First-principles data

At the r²SCAN+rVV10 level, NaBaP7 (P21/m, #11) shows a magnetization M of 0.00 μB/atom.